DFT results

r2SCAN run on amorphous In-Ga-Zn oxide (In:Ga:Zn = 4:1:1), In atom (bonded to 6 O and 1 H; to 6 O without the defect; 2.05 Å from the defect) at interstitial H (charge -1; as H on metal; nearest metals In at 1.7 Å, In at 2.1 Å, In at 3.1 Å, Ga at 3.2 Å and Ga at 3.4 Å) (remark: such values missed their lab check, which had only other elements; a learned potential made the glass; usually not the lowest form at this charge) finished: quadrupole coupling C_Q of ¹¹⁵In = -195 MHz, field-gradient asymmetry η = 0.41
LAK on r2SCAN geometries run on amorphous In-Ga-Zn oxide (In:Ga:Zn = 2:1:1), In atom (bonded to 6 O; 3.65 Å from the defect) at an O vacancy holding one H (charge -1; as H on metal; the missing O was bonded to 3 In and 1 Zn; nearest metals Ga at 1.6 Å, In at 1.7 Å, In at 2.4 Å, Zn at 3.0 Å and In at 3.6 Å) (remark: such values missed their lab check, which had only other elements; a learned potential made the glass; metals trap two of the electrons, and in HSE06 such forms are almost never as stable as charge +1) finished: quadrupole coupling C_Q of ¹¹⁵In = -124 MHz
LAK on r2SCAN geometries run on amorphous In-Ga-Zn oxide (In:Ga:Zn = 5:1:6), In atom (bonded to 5 O; 3.25 Å from the defect) at an O vacancy holding two H (charge +2; as one H on metal and a hydroxyl; the missing O was bonded to 1 In, 1 Ga and 1 Zn; nearest metals Zn at 1.7 Å, Ga at 2.0 Å, In at 2.8 Å, Zn at 3.3 Å and Zn at 3.3 Å) (remark: such values missed their lab check, which had only other elements; a learned potential made the glass) finished: quadrupole coupling C_Q of ¹¹⁵In = 218 MHz
HSE06 on r2SCAN geometries run on amorphous indium-zinc oxide (1:1 In:Zn), In atom (bonded to 5 O; 2.85 Å from the defect) at interstitial H (charge +1; as a hydroxyl; nearest metals Zn at 2.3 Å, Zn at 2.5 Å, In at 2.7 Å, Zn at 2.7 Å and In at 2.9 Å) (remark: such values missed their lab check, which had only other elements; a learned potential made the glass; includes a lasting rearrangement of the glass) finished: quadrupole coupling C_Q of ¹¹⁵In = -246 MHz
r2SCAN run on amorphous indium-zinc oxide (2:1 In:Zn), In atom (with a share of the trapped electrons; neighbours O at 2.16, 2.17 and 2.20 Å; nearest metal In at 3.33 Å; 1.71 Å from the defect) at an O vacancy (charge 0; the missing O was bonded to 3 In; nearest metals In at 1.7 Å, In at 1.8 Å, In at 2.8 Å, In at 3.3 Å and In at 3.7 Å) (remark: such values missed their lab check, which had only other elements; a learned potential made the glass) finished: quadrupole coupling C_Q of ¹¹⁵In = -150 MHz, field-gradient asymmetry η = 0.62
r2SCAN run on amorphous InGaZnO₄ with a low mass density of 5.53 g cm⁻³, In atom (bonded to 6 O; 2.78 Å from the defect) at interstitial H (charge -1; as a hydroxyl; nearest metals In at 2.5 Å, Ga at 2.6 Å, In at 2.8 Å, In at 2.8 Å and Zn at 2.9 Å) (remark: such values missed their lab check, which had only other elements; a learned potential made the glass; it may ionize in a larger cell; metals trap two of the electrons, and in HSE06 such forms are almost never as stable as charge +1) finished: quadrupole coupling C_Q of ¹¹⁵In = 273 MHz, field-gradient asymmetry η = 0.89
LAK on r2SCAN geometries run on amorphous InGaZnO_x (In/Ga/Zn molar ratio 3/1/2), In atom (bonded to 5 O at 2.04 to 2.21 Å), pristine structure from quench run 6 (remark: such values missed their lab check, which had only other elements; a learned potential made the glass) finished: quadrupole coupling C_Q of ¹¹⁵In = -334 MHz
HSE06 on r2SCAN geometries run on amorphous In-Zn oxide (In:Zn = 1:3), In atom (bonded to 5 O at 2.02 to 2.56 Å), defect-free, quenched sample 4 (remark: such values missed their lab check, which had only other elements; a learned potential made the glass) finished: quadrupole coupling C_Q of ¹¹⁵In = -265 MHz
LAK on r2SCAN geometries run on amorphous InGaZnO_x (In/Ga/Zn molar ratio 1/1/2), In atom (bonded to 6 O; to 5 O without the defect; 2.87 Å from the defect) at interstitial H (charge -1; as a hydroxyl; nearest metals Ga at 2.5 Å, Zn at 2.8 Å, In at 2.9 Å, Ga at 3.0 Å and Zn at 3.3 Å) (remark: such values missed their lab check, which had only other elements; a learned potential made the glass; metals trap two of the electrons, and in HSE06 such forms are almost never as stable as charge +1; includes a lasting rearrangement of the glass) finished: quadrupole coupling C_Q of ¹¹⁵In = -202 MHz
r2SCAN run on amorphous In-Ga-Zn oxide (In:Ga:Zn = 10:1:1), In atom (bonded to 5 O at 2.00 to 2.17 Å), defect-free, quenched sample 1 (remark: such values missed their lab check, which had only other elements; a learned potential made the glass; the sign means little, as η is near 1) finished: quadrupole coupling C_Q of ¹¹⁵In = -197 MHz, field-gradient asymmetry η = 0.93
HSE06 on r2SCAN geometries run on amorphous InGaZnO_x (In/Ga/Zn molar ratio 2/3/1), In atom (bonded to 5 O at 2.04 to 2.33 Å), pristine structure from quench run 2 (remark: such values missed their lab check, which had only other elements; a learned potential made the glass) finished: quadrupole coupling C_Q of ¹¹⁵In = -229 MHz
LAK on r2SCAN geometries run on amorphous In-Ga-Zn oxide (In:Ga:Zn = 4:2:3), In atom (bonded to 4 O and 1 H; to 5 O without the defect; 2.00 Å from the defect) at an O vacancy holding one H (charge +1; as H on metal; the missing O was bonded to 1 In, 1 Ga and 1 Zn; nearest metals Ga at 1.8 Å, In at 2.1 Å, Zn at 2.4 Å, In at 3.2 Å and Zn at 3.3 Å) (remark: such values missed their lab check, which had only other elements; a learned potential made the glass) finished: quadrupole coupling C_Q of ¹¹⁵In = 118 MHz
LAK on r2SCAN geometries run on a-In₂O₃, In atom (bonded to 6 O at 2.12 to 2.37 Å), pristine structure from quench run 1 (remark: such values missed their lab check, which had only other elements; a learned potential made the glass) finished: quadrupole coupling C_Q of ¹¹⁵In = -156 MHz
r2SCAN run on amorphous InGaZnO_x (In/Ga/Zn molar ratio 2/1/3), In atom (bonded to 5 O; 3.78 Å from the defect) at an O vacancy (charge 0; the missing O was bonded to 2 In and 2 Zn; nearest metals Zn at 1.6 Å, In at 1.7 Å, In at 2.4 Å, Zn at 2.4 Å and Zn at 3.7 Å) (remark: such values missed their lab check, which had only other elements; a learned potential made the glass) finished: quadrupole coupling C_Q of ¹¹⁵In = -267 MHz, field-gradient asymmetry η = 0.41
r2SCAN run on amorphous InGaZnO_x (In/Ga/Zn molar ratio 1/3/2), In atom (neighbours O at 2.09, 2.17, 2.21 and 2.30 Å; H at 1.80 Å; nearest metal Zn at 3.01 Å; 1.8 Å from the defect) at interstitial H (charge -1; as H on metal; nearest metals In at 1.8 Å, Zn at 2.2 Å, Zn at 2.9 Å, Zn at 2.9 Å and Ga at 3.1 Å) (remark: such values missed their lab check, which had only other elements; a learned potential made the glass; usually not the lowest form at this charge; includes a lasting rearrangement of the glass) finished: quadrupole coupling C_Q of ¹¹⁵In = -318 MHz, field-gradient asymmetry η = 0.87
HSE06 on r2SCAN geometries run on amorphous InGaZnO_x (In/Ga/Zn molar ratio 2/1/2), In atom (neighbours O at 2.08, 2.12, 2.14, 2.21 and 2.28 Å; nearest metal Zn at 3.05 Å; 3.85 Å from the defect) at interstitial H (charge +1; as a hydroxyl; nearest metals Ga at 2.3 Å, Zn at 2.4 Å, Ga at 2.5 Å, Ga at 2.9 Å and In at 3.3 Å) (remark: such values missed their lab check, which had only other elements; a learned potential made the glass; includes a lasting rearrangement of the glass) finished: quadrupole coupling C_Q of ¹¹⁵In = -171 MHz, field-gradient asymmetry η = 0.77
HSE06 on r2SCAN geometries run on amorphous In-Ga-Zn oxide (In:Ga:Zn = 5:1:3), In atom (bonded to 5 O at 2.09 to 2.18 Å), defect-free, quenched sample 1 (remark: such values missed their lab check, which had only other elements; a learned potential made the glass) finished: quadrupole coupling C_Q of ¹¹⁵In = 303 MHz
r2SCAN run on amorphous InGaZnO_x (In/Ga/Zn molar ratio 3/1/1), In atom (bonded to 6 O at 2.16 to 2.35 Å), pristine structure from quench run 2 (remark: such values missed their lab check, which had only other elements; a learned potential made the glass; the sign means little, as η is near 1) finished: quadrupole coupling C_Q of ¹¹⁵In = -175 MHz, field-gradient asymmetry η = 0.95
LAK on r2SCAN geometries run on amorphous indium-gallium oxide (1:1 In:Ga), In atom (bonded to 5 O; to 6 O without the defect; 2.61 Å from the defect) at an O vacancy holding one H (charge -1; as H on metal; the missing O was bonded to 4 In; nearest metals In at 2.1 Å, In at 2.3 Å, In at 2.3 Å, In at 2.6 Å and Ga at 3.1 Å) (remark: such values missed their lab check, which had only other elements; a learned potential made the glass; it may ionize in a larger cell; metals trap two of the electrons, and in HSE06 such forms are almost never as stable as charge +1) finished: quadrupole coupling C_Q of ¹¹⁵In = -332 MHz
r2SCAN run on amorphous In-Ga oxide (In:Ga = 3:1), In atom (bonded to 5 O; 3.58 Å from the defect) at an O vacancy (charge +2; the missing O was bonded to 1 In and 2 Ga; nearest metals Ga at 2.1 Å, In at 2.3 Å, Ga at 2.8 Å, In at 3.4 Å and Ga at 3.4 Å) (remark: such values missed their lab check, which had only other elements; a learned potential made the glass; includes a lasting rearrangement of the glass) finished: quadrupole coupling C_Q of ¹¹⁵In = -326 MHz, field-gradient asymmetry η = 0.68
LAK on r2SCAN geometries run on amorphous InGaZnO_x (In/Ga/Zn molar ratio 2/2/1), In atom (bonded to 5 O at 2.04 to 2.19 Å), pristine structure from quench run 7 (remark: such values missed their lab check, which had only other elements; a learned potential made the glass; the sign means little, as η is near 1) finished: quadrupole coupling C_Q of ¹¹⁵In = -296 MHz
LAK on r2SCAN geometries run on amorphous indium-zinc oxide (1:2 In:Zn), In atom (bonded to 5 O; 2.71 Å from the defect) at interstitial H (charge +1; as a hydroxyl; nearest metals Zn at 2.5 Å, In at 2.5 Å, In at 2.7 Å, In at 2.7 Å and In at 2.8 Å) (remark: such values missed their lab check, which had only other elements; a learned potential made the glass) finished: quadrupole coupling C_Q of ¹¹⁵In = 210 MHz